Crystal, Space group, Method, Result
ScMnPb, P63/mmc, LDA (VWN), DOS within ~0.4 eV of E_F 0.948 states/eV per atom; spin polarisation of the electronic states near the Fermi level -46.32 %; largest on-site spin moment 2.919 μB
Fe2CoNiPd4P4, I-42m, DFT (r2SCAN), formation enthalpy -0.50 eV per atom
BaSr2CaTe4, P2/m, DFT (r2SCAN), computed energy band gap 2.04 eV
TaRhNi4, F-43m, BLYP, computed energy band gap 0.00 eV
Ti2WPd, Immm, EAM (force field), ω_max(Γ) of the simulation cell 253.3 cm⁻¹
Li3Ga, Fm-3m, rMS-RPBEl, formation enthalpy -0.19 eV per atom
BaPtCuZn, R3m, TM, DOS within ~0.2 eV of E_F 0.442 states/eV per atom
PdPt3Zn4, P4/mmm, PET-OMAD-S (machine-learned potential), minimum optical phonon frequency ω_min at the Γ point (imaginary modes negative) 51.13 cm⁻¹